DFT results

At the r2SCAN meta-GGA level, La₄O₁₂Ti₃ (No. 148) ((0001)-plane biaxial strain: +0.8%) shows a strain normal to the (0001) plane of -0.617 %. At the HSE06 hybrid DFT level, TlNO2 (P3121) (+1.2% biaxial strain in the (0001) plane) shows a strain normal to the (0001) plane of -1.020 %. According to r2SCAN meta-GGA, Au₃BiIn (No. 156) ((0001)-plane biaxial strain: +2%) has a strain normal to the (0001) plane of -2.452 %. At the HSE06 hybrid DFT level, Cl₆K₂NaY (No. 148) ((0001)-plane biaxial strain: +1.5%) shows a strain normal to the (0001) plane of -1.423 %.